Nb(Se0.75S0.25)2 (space group P63/mmc), statistically disordered mixed crystal
functional: r²SCAN+rVV10
formation energy per atom: -1.06 eV/atom

MgSi(P0.25As0.75)2 (space group I-42d), statistically disordered mixed crystal
functional: DFT-r2SCAN
formation energy per atom: -0.45 eV/atom

Ni0.25Mg0.75WO4 (space group P2/c), statistically disordered mixed crystal
functional: r²SCAN+U
formation energy per atom: -2.44 eV/atom

PdPtSe4 (space group P2/m)
functional: r²SCAN+rVV10
formation energy per atom: -0.38 eV/atom

Fe2Ga2S5 (space group P63/mmc)
functional: r²SCAN+rVV10
formation energy per atom: -0.66 eV/atom

La5Sn2O12 (space group C2/m)
functional: DFT-r2SCAN
formation energy per atom: -3.03 eV/atom

Ba1.5Sr0.5In2O5 (space group Ima2), random alloy
functional: DFT-r2SCAN
formation energy per atom: -2.33 eV/atom

Ni0.25Mn0.75WO4 (space group P2/c), statistically disordered mixed crystal
functional: r²SCAN+U
formation energy per atom: -2.17 eV/atom

CuAl0.357B0.643Se2 (space group I-42d), statistically disordered mixed crystal
functional: DFT-r2SCAN
formation energy per atom: -0.36 eV/atom

m-gallium(II) telluride
functional: r²SCAN+rVV10
formation energy per atom: -0.42 eV/atom
lab value: formation enthalpy -78 kJ/mol (298 K, calorimetry)

CaAuAl4Ge2 (space group R-3m)
functional: DFT-r2SCAN
formation energy per atom: -0.48 eV/atom

DyRhBi (space group P-62m)
functional: DFT-r2SCAN
formation energy per atom: -0.84 eV/atom

Ta0.75Ti0.25B2 (space group P6/mmm), statistically disordered mixed crystal
functional: DFT-r2SCAN
formation energy per atom: -0.81 eV/atom

NiPS (space group P213)
functional: DFT-r2SCAN
formation energy per atom: -0.42 eV/atom

(Lu0.65Sc0.35)2Si2O7 (space group C2/m), statistically disordered mixed crystal
functional: DFT-r2SCAN
formation energy per atom: -3.47 eV/atom

ordered Hf0.5Ti0.5N (space group I41/amd)
functional: DFT-r2SCAN
formation energy per atom: -1.89 eV/atom